H-Si(110) surface with each top Si atom singly terminated, etch step (*Si)(*SiH)SiF2 + HF(g) → (*Si)SiF3 + *SiH2 (HF breaking the Si-Si chain bond; once the site has reacted with 1 HF), 1.25 nm² cell; HSE06-D3(BJ)//r2SCAN+rVV10 with a ωB97M-V cluster correction (remark: not checked against measurements); adsorption energy before reaction (negative if bound): -0.24 eV; reaction energy (from the separated reactants to the product): -0.70 eV
alpha-cristobalite SiO<sub>2</sub> (101) surface, single silanol coverage 4.9 /nm², reaction O-SiH2(NHtBu)* + H → O-SiH2* + tBuNH2 (ligand's removal by a hydrogen atom; following O-H* + SiH2(NHtBu)2 → O-SiH2(NHtBu)* + tBuNH2; the grafted Si is bonded to one O of the surface), 1.63 nm² cell; RPBE//r2SCAN+rVV10 (remark: not checked against measurements); adsorption energy before reaction (negative if bound): 0.10 eV; reaction energy (from the separated reactants to the separated products): -0.36 eV; reaction energy (from the separated reactants to the separated products, at the best site found): -0.34 eV
otherwise H-saturated Si(001)(2×1), reaction SbH3(g) → SbH2* + H* (dissociative adsorption; SbH2 goes to the Ge atom and H to the Si atom) at the two atoms of one dimer (bare Si and bare Ge), 2.36 nm² cell; ωB97M-V//r2SCAN+rVV10 (remark: not checked against measurements); adsorption energy before reaction (negative if bound): -0.91 eV; reaction energy (from the separated reactants to the product): -2.65 eV
Ge(100)-(2×1) slab fully H-capped at the dimers, one H per dimer atom, etch step (*Ge)2(*GeH)GeH + H2O(g) → (*Ge)(*GeH)GeH(OH) + *GeH (H2O breaking the Ge-Ge back bond), 1.28 nm² cell; rev-vdW-DF2//r2SCAN+rVV10 (remark: not checked against measurements); adsorption energy before reaction (negative if bound): -0.21 eV; reaction energy (from the separated reactants to the product): 0.75 eV
hydroxylated monoclinic-phase ZrO<sub>2</sub> (-111), bridging OH site density 4.5 per nm², reaction OH* + CF3COOH → O2CCF3* + H2O (surface group's replacement), 1.33 nm² cell; ωB97M-V//r2SCAN+rVV10 (remark: not checked against measurements; a more strongly bound state lies off this path); adsorption energy before reaction (negative if bound): -1.23 eV